Relaxed structures from a DFT study of interstitial S at the perfect 60° dislocation in Si (Fd-3m)

They can include metastable forms and reference structures, such as a clean host or a free molecule. Learned potentials proposed many of the starting structures, and made any amorphous part.

The defect in the dipole's cell (SSi576), relaxed in r2SCAN:
577
Lattice="18.2425 -18.9558 -1.0481 21.6862 18.9558 0.6063 0 0 15.3992" pbc="T T T"
Si 23.682 -0.425 -0.261
Si 17.615 -2.764 -0.068
Si 19.836 -16.2 0.015
Si 22.119 -15.401 0.026
Si 20.039 -6.726 0.048
Si 22.248 -5.93 0.043
Si 15.468 -3.603 0.005
Si 22.08 -3.567 -0.049
Si 24.281 -2.741 -0.038
Si 15.498 -15.43 0.075
Si 15.644 -13.08 0.141
Si 22.28 -13.032 0.073
Si 17.849 -12.251 0.093
Si 24.552 -12.266 0.112
Si 17.89 -9.892 0.109
Si 24.594 -9.871 0.107
Si 20.099 -9.088 0.082
Si 13.494 -6.845 0.148
Si 26.837 -6.64 0.118
Si 15.634 -5.957 0.088
Si 29.078 -3.279 0.128
Si 11.298 -3.186 0.143
Si 13.534 -9.164 0.18
Si 26.849 -9.066 0.164
Si 29.089 -5.738 0.183
Si 11.333 -9.902 0.349
Si 10.893 -0.937 0.333
Si 31.54 -2.62 0.374
Si 9.127 -6.148 0.486
Si 38.827 -0.427 0.517
Si 32.269 -0.319 0.479
Si 34.545 0.407 0.525
Si 6.914 -6.792 0.608
Si 9.144 -3.862 0.59
Si 34.966 2.742 0.741
Si 4.996 -2.75 0.759
Si 30.787 3.766 0.923
Si 33.016 6.744 0.893
Si 5.445 -0.414 0.973
Si 7.717 0.31 1.04
Si 1.171 0.412 0.978
Si 28.628 0.93 0.989
Si 30.805 6.069 1.017
Si 8.405 2.621 1.135
Si 28.597 9.857 1.146
Si 28.596 3.179 1.323
Si 10.841 3.294 1.34
Si 10.841 5.749 1.294
Si 26.435 6.808 1.334
Si 13.086 9.069 1.312
Si 26.397 9.127 1.308
Si 17.671 5.914 1.427
Si 24.289 5.935 1.385
Si 13.092 6.642 1.356
Si 19.883 6.71 1.425
Si 19.835 9.073 1.4
Si 15.343 9.867 1.374
Si 22.047 9.876 1.375
Si 22.098 12.235 1.398
Si 15.391 12.262 1.377
Si 17.668 13.022 1.417
Si 24.305 13.064 1.352
Si 24.464 15.415 1.423
Si 15.614 2.727 1.488
Si 22.291 2.749 1.523
Si 17.821 3.548 1.505
Si 24.442 3.583 1.452
Si 17.845 15.39 1.469
Si 20.131 16.188 1.481
Si 26.843 -0.34 1.605
Si 13.966 -0.459 1.671
Si 20.509 -0.413 1.71
Si 16.102 0.389 1.655
Si 22.68 0.405 1.706
Si 18.746 -3.568 1.874
Si 25.518 -3.502 1.923
Si 14.37 -2.81 1.925
Si 20.927 -2.759 1.858
Si 16.539 -16.235 1.979
Si 18.773 -15.398 1.952
Si 18.937 -13.038 2.007
Si 21.173 -12.238 2
Si 21.219 -9.871 2.007
Si 16.801 -9.094 2.04
Si 23.454 -9.081 2.021
Si 16.736 -6.743 2.013
Si 23.41 -6.703 1.981
Si 18.918 -5.927 1.966
Si 25.64 -5.884 2.017
Si 12.362 -3.915 2.048
Si 27.741 -2.577 1.963
Si 14.599 -12.251 2.078
Si 14.619 -9.919 2.102
Si 27.975 -9.912 2.108
Si 30.226 -6.603 2.134
Si 12.433 -6.197 2.126
Si 32.521 -5.873 2.25
Si 10.235 -9.173 2.311
Si 32.657 -3.487 2.293
Si 10.228 -6.872 2.37
Si 35.007 -2.757 2.356
Si 35.553 -0.431 2.449
Si 8.126 -2.955 2.549
Si 37.812 0.381 2.459
Si 31.646 0.68 2.503
Si 5.866 -5.969 2.555
Si 5.941 -3.642 2.652
S 29.632 0.064 2.69
Si 34.012 3.638 2.697
Si 10.846 -0.904 2.776
Si 31.813 2.978 2.816
Si 34.083 5.961 2.791
Si 2.207 -0.4 2.905
Si 4.492 0.405 2.941
Si 8.57 -0.673 2.96
Si 4.962 2.743 2.999
Si 29.716 6.81 2.981
Si 29.697 9.115 3.039
Si 7.305 3.468 3.061
Si 7.423 5.86 3.093
Si 27.547 6.036 3.242
Si 9.71 6.606 3.195
Si 11.961 9.916 3.217
Si 25.308 9.93 3.226
Si 12.145 2.626 3.319
Si 14.282 5.882 3.301
Si 16.517 6.695 3.34
Si 23.186 6.726 3.311
Si 16.481 9.075 3.308
Si 23.135 9.08 3.292
Si 18.72 9.861 3.325
Si 18.775 12.229 3.339
Si 25.345 12.256 3.262
Si 21.017 13.028 3.334
Si 25.536 2.8 3.395
Si 14.39 3.498 3.377
Si 21.164 3.558 3.433
Si 27.633 3.71 3.373
Si 21.001 5.917 3.355
Si 21.199 15.389 3.396
Si 23.442 16.219 3.376
Si 12.684 0.306 3.5
Si 18.981 2.75 3.451
Si 17.205 -0.424 3.622
Si 19.365 0.402 3.61
Si 26.025 0.489 3.638
Si 23.873 -0.39 3.67
Si 22.096 -3.553 3.805
Si 17.626 -2.766 3.79
Si 24.308 -2.734 3.822
Si 19.836 -16.195 3.868
Si 15.508 -15.421 3.922
Si 22.115 -15.393 3.876
Si 22.278 -13.026 3.923
Si 17.856 -12.246 3.944
Si 20.104 -9.082 3.931
Si 20.046 -6.718 3.896
Si 15.637 -5.957 3.943
Si 22.257 -5.92 3.892
Si 15.482 -3.603 3.851
Si 11.22 -3.005 3.857
Si 15.651 -13.069 3.985
Si 24.55 -12.261 3.959
Si 17.894 -9.887 3.959
Si 24.594 -9.868 3.955
Si 26.849 -9.065 4.012
Si 26.839 -6.639 3.963
Si 29.088 -5.737 4.026
Si 29.077 -3.277 3.955
Si 13.546 -9.185 4.06
Si 13.511 -6.876 4.053
Si 11.34 -9.906 4.205
Si 31.551 -2.631 4.209
Si 9.136 -6.103 4.322
Si 6.923 -6.765 4.448
Si 9.135 -3.803 4.413
Si 32.398 -0.364 4.394
Si 38.834 -0.431 4.38
Si 34.633 0.401 4.433
Si 5.02 -2.75 4.625
Si 34.977 2.751 4.593
Si 33.023 6.742 4.749
Si 1.156 0.418 4.825
Si 30.813 3.788 4.804
Si 5.546 -0.425 4.863
Si 30.807 6.085 4.874
Si 7.887 0.289 4.977
Si 8.437 2.627 4.995
Si 28.6 9.881 4.987
Si 10.847 5.754 5.147
Si 26.423 6.851 5.129
Si 26.393 9.162 5.128
Si 10.855 3.303 5.197
Si 24.29 5.942 5.232
Si 13.095 6.644 5.206
Si 13.087 9.071 5.162
Si 15.344 9.866 5.225
Si 22.047 9.877 5.225
Si 15.394 12.258 5.229
Si 24.31 13.061 5.213
Si 15.602 2.727 5.335
Si 28.727 2.965 5.312
Si 24.435 3.588 5.313
Si 17.667 5.911 5.278
Si 19.881 6.708 5.277
Si 19.834 9.073 5.251
Si 22.099 12.237 5.25
Si 17.669 13.018 5.268
Si 17.849 15.384 5.324
Si 24.478 15.416 5.287
Si 20.131 16.186 5.332
Si 22.287 2.755 5.372
Si 17.816 3.543 5.355
Si 13.833 -0.503 5.494
Si 20.522 -0.415 5.547
Si 15.996 0.378 5.49
Si 22.678 0.411 5.537
Si 27.251 -0.309 5.62
Si 18.752 -3.572 5.728
Si 20.932 -2.76 5.709
Si 16.54 -16.228 5.835
Si 18.775 -15.398 5.809
Si 23.415 -6.7 5.832
Si 18.926 -5.93 5.817
Si 12.289 -3.744 5.81
Si 25.534 -3.5 5.778
Si 14.373 -2.812 5.762
Si 27.783 -2.626 5.834
Si 18.938 -13.038 5.862
Si 14.604 -12.274 5.933
Si 21.175 -12.237 5.853
Si 21.22 -9.869 5.858
Si 16.803 -9.095 5.892
Si 23.458 -9.079 5.872
Si 16.743 -6.741 5.864
Si 12.385 -6.068 5.942
Si 25.649 -5.882 5.867
Si 14.633 -9.95 5.962
Si 27.975 -9.908 5.957
Si 30.229 -6.601 5.978
Si 32.524 -5.873 6.101
Si 32.658 -3.487 6.143
Si 10.24 -9.148 6.152
Si 10.22 -6.846 6.21
Si 35.015 -2.76 6.211
Si 35.6 -0.443 6.345
Si 37.845 0.381 6.338
Si 31.427 0.658 6.251
Si 5.883 -5.965 6.41
Si 8.186 -2.955 6.422
Si 29.126 0.855 6.36
Si 5.984 -3.634 6.516
Si 34.021 3.629 6.554
Si 34.083 5.953 6.643
Si 2.185 -0.395 6.739
Si 31.835 2.94 6.662
Si 4.452 0.416 6.753
Si 4.961 2.748 6.841
Si 29.709 6.846 6.823
Si 8.77 -0.731 6.917
Si 7.305 3.483 6.902
Si 7.422 5.87 6.938
Si 29.701 9.146 6.882
Si 9.709 6.613 7.043
Si 27.579 3.879 7.117
Si 27.504 6.163 7.052
Si 23.139 9.084 7.143
Si 11.963 9.918 7.066
Si 25.325 9.907 7.085
Si 25.363 12.244 7.117
Si 12.146 2.596 7.177
Si 25.556 2.795 7.232
Si 14.384 3.488 7.23
Si 14.277 5.875 7.153
Si 21.007 5.917 7.206
Si 16.511 6.691 7.19
Si 23.192 6.731 7.16
Si 16.478 9.071 7.158
Si 18.716 9.859 7.175
Si 18.772 12.226 7.191
Si 21.012 13.026 7.184
Si 21.191 15.386 7.247
Si 23.427 16.224 7.22
Si 18.982 2.75 7.3
Si 21.166 3.557 7.286
Si 17.2 -0.42 7.437
Si 12.741 0.28 7.42
Si 19.372 0.401 7.439
Si 23.815 -0.398 7.488
Si 25.959 0.445 7.453
Si 17.617 -2.761 7.633
Si 19.843 -16.199 7.724
Si 22.124 -15.4 7.73
Si 20.046 -6.721 7.748
Si 22.257 -5.922 7.743
Si 15.47 -3.599 7.705
Si 22.098 -3.557 7.654
Si 24.306 -2.735 7.668
Si 15.498 -15.431 7.781
Si 15.644 -13.08 7.845
Si 22.282 -13.031 7.776
Si 24.554 -12.265 7.812
Si 17.849 -12.249 7.795
Si 17.892 -9.89 7.81
Si 24.596 -9.87 7.807
Si 20.102 -9.084 7.783
Si 13.497 -6.837 7.848
Si 26.842 -6.639 7.815
Si 15.637 -5.952 7.788
Si 29.095 -3.293 7.823
Si 11.296 -3.184 7.842
Si 13.54 -9.154 7.88
Si 26.851 -9.066 7.863
Si 29.096 -5.748 7.879
Si 11.341 -9.884 8.048
Si 10.889 -0.937 8.029
Si 31.545 -2.627 8.058
Si 9.126 -6.146 8.185
Si 32.247 -0.32 8.183
Si 34.531 0.398 8.244
Si 6.912 -6.788 8.307
Si 9.142 -3.86 8.289
Si 38.856 -0.434 8.257
Si 34.966 2.734 8.446
Si 4.997 -2.751 8.46
Si 30.798 3.84 8.61
Si 33.027 6.767 8.589
Si 5.445 -0.415 8.673
Si 7.716 0.309 8.739
Si 1.19 0.41 8.699
Si 30.812 6.125 8.708
Si 29.057 0.899 8.82
Si 8.404 2.621 8.834
Si 28.595 9.862 8.845
Si 28.642 3.147 9.019
Si 10.84 3.294 9.039
Si 10.841 5.749 8.993
Si 26.435 6.812 9.026
Si 13.086 9.067 9.011
Si 26.396 9.13 9.005
Si 24.448 3.584 9.149
Si 17.668 5.916 9.125
Si 24.29 5.936 9.083
Si 13.091 6.641 9.055
Si 19.88 6.713 9.122
Si 19.833 9.075 9.098
Si 15.344 9.862 9.076
Si 22.045 9.878 9.073
Si 22.098 12.237 9.097
Si 15.394 12.254 9.081
Si 17.671 13.015 9.123
Si 24.304 13.066 9.051
Si 24.464 15.416 9.123
Si 15.609 2.728 9.185
Si 22.297 2.75 9.222
Si 17.815 3.551 9.201
Si 17.848 15.381 9.182
Si 20.136 16.185 9.19
Si 16.09 0.389 9.348
Si 13.958 -0.459 9.367
Si 20.518 -0.413 9.403
Si 27.175 -0.292 9.404
Si 22.694 0.406 9.399
Si 18.746 -3.569 9.573
Si 25.535 -3.494 9.627
Si 14.367 -2.809 9.623
Si 20.928 -2.76 9.555
Si 16.533 -16.238 9.684
Si 18.769 -15.399 9.656
Si 18.935 -13.038 9.709
Si 21.173 -12.236 9.7
Si 21.221 -9.869 9.707
Si 16.794 -9.1 9.74
Si 23.458 -9.077 9.721
Si 16.733 -6.747 9.713
Si 23.417 -6.697 9.68
Si 18.917 -5.929 9.665
Si 25.65 -5.878 9.716
Si 12.359 -3.914 9.746
Si 27.778 -2.602 9.68
Si 14.578 -12.266 9.776
Si 14.611 -9.929 9.801
Si 27.975 -9.914 9.808
Si 30.228 -6.611 9.831
Si 12.432 -6.196 9.825
Si 32.52 -5.876 9.95
Si 10.234 -9.168 10.011
Si 32.641 -3.489 9.993
Si 31.166 0.705 9.998
Si 10.227 -6.868 10.07
Si 34.994 -2.759 10.06
Si 8.126 -2.955 10.25
Si 35.511 -0.429 10.168
Si 37.787 0.38 10.174
Si 5.867 -5.972 10.258
Si 5.941 -3.644 10.354
Si 33.959 3.61 10.384
Si 10.844 -0.904 10.474
Si 31.753 2.932 10.476
Si 34.058 5.94 10.485
Si 2.224 -0.404 10.618
Si 4.503 0.403 10.648
Si 8.569 -0.673 10.66
Si 4.967 2.743 10.701
Si 29.714 6.823 10.681
Si 29.696 9.125 10.741
Si 7.308 3.467 10.763
Si 7.425 5.86 10.794
Si 27.546 6.042 10.932
Si 9.711 6.606 10.895
Si 11.962 9.91 10.917
Si 25.307 9.933 10.922
Si 12.144 2.626 11.018
Si 27.636 3.716 11.043
Si 14.281 5.882 11.001
Si 16.516 6.694 11.041
Si 23.181 6.731 11.004
Si 16.48 9.073 11.01
Si 23.133 9.083 10.989
Si 18.72 9.858 11.027
Si 18.777 12.224 11.043
Si 25.345 12.258 10.96
Si 21.019 13.024 11.037
Si 18.974 2.75 11.144
Si 25.543 2.8 11.089
Si 14.388 3.498 11.077
Si 21.156 3.562 11.124
Si 20.997 5.92 11.051
Si 21.203 15.383 11.102
Si 23.446 16.216 11.08
Si 12.681 0.306 11.2
Si 17.19 -0.427 11.31
Si 23.89 -0.393 11.344
Si 19.344 0.4 11.288
Si 26.055 0.485 11.316
Si 15.477 -3.606 11.548
Si 22.095 -3.555 11.502
Si 17.621 -2.769 11.486
Si 24.308 -2.738 11.519
Si 19.836 -16.197 11.568
Si 15.472 -15.434 11.614
Si 22.116 -15.393 11.576
Si 22.278 -13.027 11.623
Si 17.843 -12.253 11.642
Si 20.099 -9.086 11.63
Si 20.044 -6.721 11.594
Si 15.634 -5.961 11.642
Si 22.256 -5.922 11.591
Si 11.219 -3.004 11.557
Si 15.632 -13.08 11.681
Si 24.55 -12.263 11.658
Si 17.888 -9.893 11.658
Si 24.594 -9.87 11.654
Si 26.848 -9.069 11.712
Si 26.835 -6.644 11.665
Si 29.087 -5.755 11.726
Si 29.073 -3.306 11.667
Si 13.541 -9.19 11.759
Si 13.508 -6.88 11.752
Si 11.335 -9.913 11.903
Si 31.504 -2.637 11.902
Si 9.136 -6.103 12.024
Si 32.053 -0.302 11.954
Si 9.135 -3.804 12.114
Si 38.829 -0.433 12.078
Si 34.407 0.409 12.055
Si 6.924 -6.769 12.152
Si 5.024 -2.752 12.327
Si 34.927 2.733 12.277
Si 33.012 6.735 12.446
Si 1.154 0.417 12.525
Si 30.795 3.778 12.479
Si 5.555 -0.427 12.567
Si 30.797 6.076 12.569
Si 7.893 0.288 12.68
Si 8.44 2.627 12.696
Si 28.601 9.877 12.693
Si 10.848 5.754 12.848
Si 26.417 6.856 12.818
Si 26.391 9.165 12.824
Si 10.857 3.303 12.899
Si 24.284 5.949 12.923
Si 13.096 6.644 12.907
Si 13.087 9.07 12.864
Si 15.343 9.866 12.927
Si 22.048 9.874 12.926
Si 15.392 12.26 12.931
Si 24.312 13.057 12.914
Si 15.601 2.726 13.034
Si 28.699 2.983 12.998
Si 24.422 3.597 12.994
Si 17.667 5.91 12.978
Si 19.881 6.706 12.977
Si 19.835 9.07 12.952
Si 22.101 12.234 12.952
Si 17.668 13.017 12.969
Si 17.842 15.383 13.023
Si 24.483 15.412 12.988
Si 20.127 16.184 13.032
Si 22.275 2.758 13.059
Si 17.815 3.542 13.053
Si 13.832 -0.505 13.193
Si 20.486 -0.422 13.215
Si 15.995 0.377 13.187
Si 22.631 0.408 13.182
Si 27.177 -0.339 13.3
Si 18.743 -3.577 13.424
Si 20.921 -2.763 13.402
Si 16.52 -16.233 13.521
Si 18.762 -15.402 13.501
Si 23.408 -6.706 13.531
Si 18.921 -5.935 13.515
Si 12.288 -3.746 13.51
Si 25.518 -3.51 13.48
Si 14.372 -2.814 13.462
Si 27.763 -2.642 13.534
Si 18.931 -13.042 13.556
Si 14.591 -12.283 13.631
Si 21.17 -12.241 13.55
Si 21.216 -9.873 13.557
Si 16.796 -9.101 13.59
Si 23.454 -9.085 13.571
Si 16.739 -6.747 13.563
Si 12.384 -6.072 13.641
Si 25.641 -5.89 13.569
Si 14.625 -9.958 13.66
Si 27.975 -9.909 13.658
Si 30.226 -6.599 13.684
Si 32.518 -5.86 13.798
Si 32.64 -3.468 13.84
Si 10.237 -9.156 13.852
Si 10.219 -6.852 13.91
Si 34.995 -2.753 13.901
Si 35.494 -0.419 13.961
Si 37.779 0.384 13.996
Si 31.329 0.651 13.977
Si 29.028 0.855 14.02
Si 5.884 -5.966 14.112
Si 8.188 -2.955 14.123
Si 5.987 -3.635 14.218
Si 33.994 3.613 14.248
Si 31.801 2.925 14.344
Si 34.069 5.939 14.34
Si 2.189 -0.397 14.434
Si 4.454 0.416 14.45
Si 4.962 2.748 14.54
Si 29.709 6.822 14.531
Si 8.774 -0.731 14.619
Si 7.306 3.483 14.602
Si 7.423 5.87 14.638
Si 29.702 9.127 14.587
Si 27.49 6.173 14.746
Si 9.71 6.612 14.744
Si 27.547 3.893 14.803
Si 23.14 9.082 14.843
Si 11.962 9.918 14.768
Si 25.326 9.904 14.786
Si 25.364 12.241 14.819
Si 12.148 2.595 14.878
Si 25.522 2.802 14.914
Si 14.386 3.487 14.931
Si 14.279 5.874 14.854
Si 21.007 5.916 14.905
Si 16.513 6.69 14.891
Si 23.193 6.73 14.86
Si 16.478 9.07 14.858
Si 18.717 9.858 14.875
Si 18.772 12.225 14.89
Si 21.012 13.024 14.884
Si 21.192 15.383 14.943
Si 23.428 16.222 14.918
Si 25.78 0.43 15.049
Si 18.981 2.748 14.998
Si 21.164 3.556 14.983
Si 17.201 -0.421 15.135
Si 12.746 0.279 15.123
Si 19.373 0.399 15.133
